We ran r2SCAN on tetragonal YCu₂O₄ (I4₁/a, tetragonal) and found that its average Bader charge of Y is 2.27 e, its average Bader charge of Cu is 1.18 e and its average Bader charge of O is -1.16 e.
When rhombohedral K₃AgU₃S₈ (R3̄m, rhombohedral) is calculated with r2SCAN+rVV10, the electron band mass is 4.80 m_0.
We ran r2SCAN on trigonal Sr₃ScHf₂O₉ (P3̄m1, trigonal) and found that its magnetic moment is 0.07 μ_B/atom.
When monoclinic Au₃Bi₄ (C2/m, monoclinic) is calculated with r2SCAN+rVV10, the first-neighbor distance r(Au–Au) is 2.77 angstrom and the Au–Bi nearest-neighbor distance is 2.82 angstrom.
We ran r2SCAN on monoclinic SrMg₃(P₂O₇)₂ (P2₁/c, monoclinic) and found that its electron effective mass me* at 12° to [101] is 0.51 m_0 and its effective electron mass m*e (⊥ to that direction) is 0.49 m_0.
When tetragonal CuZn₈ (I4/mmm, tetragonal) is calculated with r2SCAN (remark: elastically unstable), the stiffness coefficient c11 is 103 GPa, the stiffness coefficient c12 is 105 GPa, the stiffness coefficient c13 is 78.6 GPa, the stiffness coefficient c33 is 132 GPa, the stiffness coefficient c44 is 0.2 GPa and the stiffness coefficient c66 is 28.6 GPa.
We ran r2SCAN on La2Zn4Ga3Al (P-4m2) and found that its Zn–Ga nearest-neighbor distance is 2.48 angstrom, its Zn–Al nearest-neighbor distance is 2.58 angstrom and its La–Ga nearest-neighbor distance is 3.26 angstrom.
We ran r2SCAN on monoclinic LaPtSn₃ (P2₁/m, monoclinic) and found that its lightness in the CIE L*a*b* color space is 82, its CIE a* is -1, its CIELAB b* (+ yellow, − blue) is 1 and its C* value in CIELAB color space is 2.
We ran r2SCAN on hexagonal Ti₅Sn (P6̄2m, hexagonal) and found that its lightness in the CIE L*a*b* color space is 80, its CIE a* is -3, its CIELAB b* (+ yellow, − blue) is 3 and its C* value in CIELAB color space is 4.
We ran r2SCAN on monoclinic CaEu₂TaO₆ (P2₁/c, monoclinic) and found that its Ta–O nearest-neighbor distance is 1.99 angstrom, its Ca–O nearest-neighbor distance is 2.29 angstrom and its Eu–O nearest-neighbor distance is 2.35 angstrom.
We ran r2SCAN on orthorhombic Ba₂RhZn₃ (Fmmm, orthorhombic) and found that its hyperbolic spectral bandwidth Δ(ħω) is 0.00 eV and its ⟨ε2^inter⟩ (800–2500 nm) is 28.
When CsCl-type TmIn is calculated with r2SCAN, the average Bader charge of Tm is 1.29 e and the average Bader charge of In is -1.29 e.